Calculated properties

harmonic transition-state theory on optB88-vdW//rev-vdW-DF2 run on reaction Ir(CH2CH)(C2H4)(acac)* → Ir(C2H4)(acac)* + CH2CH* on Ir(100), acac: acetylacetonate (remark: the same calculation in rev-vdW-DF2 missed its lab check on barriers) finished: log10 k_fwd (s⁻¹) at 200 °C = 5.2, log10 k_fwd (s⁻¹) at 300 °C = 6.7, log10 k_fwd (s⁻¹) at 400 °C = 7.7, log10(k_rev/s⁻¹) at 300 °C, per site at unit coverages = 3.2
harmonic transition-state theory on optB88-vdW//rev-vdW-DF2 run on CH3CH2I(ads) → CH3CHI(ads) + H(ads) on Mo(110) at a CO precoverage of 10.7 nm⁻², supercell area of 1.12 nm² (remark: the same calculation in rev-vdW-DF2 missed its lab check on clean surfaces' barriers) finished: log10 k_fwd (s⁻¹) at 200 °C = -3.7, log10 k_fwd (s⁻¹) at 300 °C = -0.9, log10 k_fwd (s⁻¹) at 400 °C = 1.0, log10 γ (reaction probability per gas-phase collision with the surface, no blocking by the layer, 300 °C) = -15.4